{"formula": "CaLaN₃", "sg": "P4/nmm", "xc": "r2SCAN", "largest atomic moment [μB]": 0.29, "magnetisation [T]": 0.00, "lead of parallel spins over the best other order [meV per magnetic atom]": -60}
{"formula": "Ti5Si3", "sg": "P63/mcm", "case": "(10-11) surface", "xc": "r2SCAN", "surface energy [J/m2]": 2.4}
{"formula": "SnSiO₄", "sg": "I4₁/amd", "xc": "r2SCAN", "electrons' distance to the next band at their edge [eV]": 2.05, "holes' least distance to the next band, among the states near their edge [eV]": 0.26, "hole mass in the lightest direction [mₑ]": 1.87, "hole mass in the heaviest direction [mₑ]": 5.90, "distance from the holes' edge to the other spin's [eV]": 0.00, "holes' distance to the next band at their edge [eV]": 0.34}
{"formula": "Hf₃Ni₃Sb₄", "sg": "I-43d", "case": "(110) facet", "xc": "r2SCAN", "remark": "on (110), N next to Hf, H to Hf and Ni", "barrier to splitting adsorbed NH3 in r2SCAN [eV]": 0.96, "transition-state energy for splitting NH3 in r2SCAN [eV]": -0.57, "energy of NH3's fragments side by side in r2SCAN [eV]": -1.62}
{"formula": "Ti2CuZnSi2", "sg": "Pmn21", "case": "(120) surface", "xc": "r2SCAN", "surface energy [J/m2]": 1.5}
{"formula": "CsCu₆O₈", "sg": "P4₂/nmc", "xc": "r2SCAN", "density [g/cm³]": 3.35, "energy above competing phases [meV/atom]": 110, "cohesive energy [eV/atom]": 3.83}
{"formula": "CuNi₃Te₈", "sg": "P-3m1", "xc": "LDA", "net moment [μB/atom]": 0.0}
{"formula": "Cd₃I₅", "sg": "C2/m", "case": "temperature: 300, carriers: holes, doping: 19", "xc": "AMSET in r2SCAN with spin-orbit coupling", "mobility of holes at 300 K by AMSET [cm²/(V s)]": 0.0, "Seebeck coefficient with 10¹⁹ holes per cm³ at 300 K by AMSET [μV/K]": 463, "peak power factor with holes at 300 K by AMSET [μW/(cm K²)]": 1.0}
{"formula": "BiBeSiBO₆", "sg": "Pca2₁", "xc": "r2SCAN+rVV10", "volume [Å³/atom]": 10}
{"formula": "Al₃₈VN₃₉", "sg": "P31m", "case": "(0001) facet", "xc": "r2SCAN", "surface energy [J/m2]": 2.3}
{"formula": "MgHfAs2", "sg": "Fd-3m", "xc": "r2SCAN", "net moment [μB/atom]": 0.0}
{"formula": "Mn₄Al₇", "sg": "I4/mmm", "case": "(001) facet, slab: large", "xc": "r2SCAN", "adsorption energy of H by r2SCAN [eV]": -0.02, "adsorption energy of N by r2SCAN [eV]": -0.94, "adsorption energy of H less that of N by r2SCAN [eV]": 0.92}